Compound & Symmetry & System & Method & Result \\
\hline
YNi$_{4}$Pt & F$\bar{4}$3m, No. 216 & - & r2SCAN & reflectivity at 450 nm 61 %; reflectivity at 550 nm 61 %; reflectivity at 633 nm 62 %; reflectivity at 650 nm 63 % \\
Y$_{2}$Ni$_{3}$PtIn$_{2}$ & P3m1, No. 156 & - & r2SCAN & indium 5s occupation number per atom 1.2; centre of gravity of the occupied In 5s states with respect to the Fermi energy -6.26 eV; indium 5p occupation number per atom 2.3; centre of gravity of the occupied In 5p states with respect to the Fermi energy -2.93 eV \\
CeAgF$_{5}$ & C2/c, No. 15 & - & r2SCAN & valence-band hole effective mass at an angle of 4° to the reciprocal axis a* 6.9 m₀; m$_{h}$ at 4° to [001] 18 m₀ \\
full-Heusler Rh$_{2}$MnSi & - & - & r2SCAN & nearest-neighbour bond length d(Rh–Mn) 2.58 Å; nearest-neighbour bond length d(Rh–Si) 2.58 Å \\
BaZnP & C2/m, No. 12 & - & r2SCAN+rVV10 & real part of the dielectric function at 633 nm 11; dielectric loss factor ε″ at 633 nm wavelength 6.2 \\
Ba$_{4}$N$_{2}$HCl & R$\bar{3}$m, No. 166 & - & HSE06 & calculated minimum direct energy gap 1.99 eV; calculated band-gap energy (incl. SOC) 1.92 eV \\
Co$_{5}$FeO$_{12}$ & C2/m, No. 12 & - & r2SCAN+U+rVV10 & volume magnetization μ$_{0M}$ 0.20 T \\
Mg$_{30}$FeVO$_{32}$ & P4/mmm, No. 123 & - & r2SCAN+U & mean Bader effective charge Q$_{B}$ of Mg 1.74 e; mean Bader effective charge Q$_{B}$ of Fe 1.39 e; mean Bader effective charge Q$_{B}$ of V 1.44 e; mean Bader effective charge Q$_{B}$ of O -1.72 e \\
SrYAgCl6 & P-31c & - & HSE06 & calculated band gap 5.33 eV \\
K$_{3}$Ag$_{2}$MgF$_{9}$ & P4/mmm, No. 123 & - & r2SCAN & mean K Bader volume 19.6 Å³; mean Ag Bader volume 13.8 Å³; mean Mg Bader volume 4.7 Å³; mean F Bader volume 15.0 Å³ \\
TiVRu & P3m1, No. 156 & - & r2SCAN & titanium 3d occupation number per atom 2.9; centre of gravity of the occupied Ti 3d states with respect to the Fermi energy -2.19 eV; vanadium 3d occupation number per atom 3.9; centre of gravity of the occupied V 3d states with respect to the Fermi energy -1.75 eV; ruthenium 4d occupation number per atom 7.4; centre of gravity of the occupied Ru 4d states with respect to the Fermi energy -2.96 eV \\
VAuGa & P4/nmm & - & r2SCAN & position of the reflectivity dip 630 nm; reflectivity at the bottom of the spectral dip 53 % \\
SrCuIn & C2/m, No. 12 & - & r2SCAN & abs(C$_{Q}$) for Cu 32.2 MHz; highest ν$_{NQR}$(Cu) 16.9 MHz; main component V$_{zz}$ of the EFG tensor at In 9.72 ×10²¹ V/m²; EFG asymmetry parameter η at the In site 0.81; abs(C$_{Q}$) for In 182 MHz; highest ν$_{NQR}$(In) 28.6 MHz \\
Ti$_{17}$O$_{24}$N$_{6}$ & C2, No. 5 & - & r2SCAN+U & VB1–VB2 splitting in the spin channel of the VBM 0.00 eV \\
Tl8HfMo6O24 & C2/m & - & r2SCAN & mean Bader effective charge Q$_{B}$ of Tl 0.85 e; mean Bader effective charge Q$_{B}$ of Hf 2.79 e; mean Bader effective charge Q$_{B}$ of Mo 2.68 e; mean Bader effective charge Q$_{B}$ of O -1.07 e \\
ZrRh$_{4}$Si$_{2}$ & Pnma, No. 62 & - & r2SCAN & volume 14.2 Å³/atom \\
Sr2Ag2Zn15 & R-3m & - & r2SCAN & (ρλ)_max (worst transport axis) 18.4 ×10⁻¹⁶ Ω m² \\
YAg$_{2}$F$_{6}$ & Immm, No. 71 & - & r2SCAN & reflectivity at 450 nm 10 %; reflectivity at 550 nm 6 %; reflectivity at 633 nm 5 %; reflectivity at 650 nm 4 % \\
Ba$_{3}$AgNbS$_{6}$ & R$\bar{3}$c, No. 167 & - & r2SCAN+SOC & r2SCAN band gap with spin-orbit coupling 0.89 eV \\
ScPdAg$_{2}$ & Pmmn, No. 59 & - & r2SCAN & rigidity modulus 41.5 GPa; Young's modulus (Y) 111 GPa; ν 0.34; D$_{calc}$ 8.85 g/cm^3; inverse volume compressibility 116 GPa; universal anisotropy index A^U 0.79 \\
TiTaMnRu & P4mm, No. 99 & - & r2SCAN & heat of formation -0.44 eV atom⁻¹ \\
RbZnVCl$_{6}$ & C2, No. 5 & - & r2SCAN+U+rVV10 shifted to the HSE06 gap & refractive index at 23° from [001] at a wavelength of 589 nm 1.74; n(589 nm) at 24° from the a axis 1.78; real part of the refractive index at 589 nm with the electric field 6° off the b axis 1.78 \\
Li$_{5}$Cu(PO$_{4}$)$_{2}$ & Pm, No. 6 & - & r2SCAN & volume 9.8 Å³/atom \\
Ba$_{3}$IrPt & R$\bar{3}$m, No. 166 & 193Ir nuclear gamma resonance (NGR) spectrum & r2SCAN+rVV10 & isomeric shift of iridium referred to Ir metal 2.17 mm/s \\